Simulation summary

Crystal  Theory  Remark  Gate insulator density ρ_ins [g/cm³]  Optical dielectric constant of the insulator
amorphous Sm0.8Nb0.2O1.7 on GaN  r2SCAN  a learned potential made the glass  6.681  4.161
a-Hf0.7Si0.3O2/InGaSb2  r2SCAN  a learned potential made the glass; this method failed its lab check  6.655  3.374